Task: estimate the r2SCAN meta-GGA result for 193Ir Mössbauer spectroscopy of C4 Ir1 Zr6 (No. 63).
Answer: isomer shift against Ir metal (Ir) 2.67 mm/s

Task: estimate the r2SCAN meta-GGA result for H8 O8 Sn1 Sr2 (No. 14).
Answer: electron mass (at 10° from a) 0.44 m_e, electron mass (along b) 0.47 m_e and electron mass (at 10° from the normal to the ab plane) 0.48 m_e

Task: estimate the r²SCAN+U shifted to the HSE06 gap result for Ac1 O6 Sr2 U1 (No. 14).
Answer: refractive index at 589 nm (nearly perpendicular to the ab plane) 1.95, refractive index at 589 nm (along b) 1.97 and refractive index at 589 nm (at 7° from a) 1.98

Q: What does r2SCAN meta-GGA give for Mg5Ge3 (I4/mcm)?
A: The mean interband ε2 from 800 to 2500 nm is 23.

Q: What does r2SCAN meta-GGA give for C1 Ga1 Hf3 N1 (No. 164)?
A: The interband ε2 (0.5 eV) is 53, the interband ε2 (0.75 eV) is 40, the interband ε2 (1 eV) is 33, the interband ε2 (1.25 eV) is 28, the interband ε2 (1.5 eV) is 21 and the interband ε2 (2 eV) is 22.

Task: estimate the r²SCAN+U+rVV10 result for Ba1 Cl6 Cr1 K1 (No. 163).
Answer: electron mass (in the ab plane) 14 m_e and electron mass (along c) 10 m_e

Task: estimate the r2SCAN meta-GGA result for Fe1 Sc2 (No. 12).
Answer: states at the Fermi level 0.75 per eV per atom

Q: What does r2SCAN meta-GGA give for Au8 Ca1 In3 (No. 160)?
A: The permittivity at 633 nm (ε1) is -9.9 and the permittivity at 633 nm (ε2) is 16.